BEEF-vdW run on Sc7SnGeTe2 (Cm) (remark: doubtful: it includes the strain energy of another functional's geometry) finished: energy of mixing from Sc7Ge2Te2 and Sc7Sn2Te2 in the Imm2 structure = 2.273 meV/atom